Calculated properties

Q: What does TM give for Zr2BiO2 [I4/mmm]?
A: The mean density of states in a window of roughly ±0.4 eV centred on E_F is 0.327 states/eV per atom.

Q: What does DFT-LDA give for indium at the antimony position (In_Sb) in Zr6CuSb2 [P-62m, hexagonal] (doped with 25% indium)?
A: The mean density of states in a window of roughly ±0.4 eV centred on E_F is 1.030 states/eV per atom.

Task: estimate the r2SCAN+D3(BJ) result for Pt2Se3Te [Pm, monoclinic].
Answer: mean density of states in a window of roughly ±0.4 eV centred on E_F 0.277 states/eV per atom

Q: What does HSE12s give for zinc at the aluminum position (Zn_Al) in In3Al2P5 [C2/m, monoclinic] (1 in every 6 substituted)?
A: The mean density of states in a window of roughly ±0.4 eV centred on E_F is 0.375 states/eV per atom.

Q: What does r2SCAN meta-GGA give for Ga substituting for Ge in V4GeSiN2 [P-6m2] (1 in 4)?
A: The mean density of states in a window of roughly ±0.4 eV centred on E_F is 0.733 states/eV per atom.

Task: estimate the HSE06 hybrid DFT result for a neutral W-on-Al antisite in W5AlN6 [P3m1] (48-atom cell).
Answer: mean density of states in a window of roughly ±0.4 eV centred on E_F 0.406 states/eV per atom

Task: estimate the DFT (PBEsol) result for Ni5B3 [Fmmm, orthorhombic].
Answer: mean density of states in a window of roughly ±0.4 eV centred on E_F 0.494 states/eV per atom

Task: estimate the DFT (PBEsol) result for Sr2AgGa4Ge3 [C222, orthorhombic].
Answer: mean density of states in a window of roughly ±0.4 eV centred on E_F 0.308 states/eV per atom

Q: What does OFR2 give for a neutral missing niobium atom (V_Nb) (site 1 of 2) in TaNb2MoS8 [Pmm2, orthorhombic] (24 atoms per supercell)?
A: The mean density of states in a window of roughly ±0.4 eV centred on E_F is 0.506 states/eV per atom.

Q: What does HSE06+D3(BJ) give for a neutral Zr-on-Nb antisite in ZrNbTe4 [C2/m] (36-atom cell)?
A: The mean density of states in a window of roughly ±0.4 eV centred on E_F is 0.408 states/eV per atom.

Task: estimate the r2SCAN+SOC result for a neutral H interstitial in Hf4NbC2N3 [I4mm] (50-atom cell).
Answer: mean density of states in a window of roughly ±0.4 eV centred on E_F 0.276 states/eV per atom

Task: estimate the optPBE-vdW result for copper at the palladium position (Cu_Pd) (12-fold site) in Pd5InGe [P4/mmm, tetragonal] (1 in every 20 substituted).
Answer: mean density of states in a window of roughly ±0.4 eV centred on E_F 0.299 states/eV per atom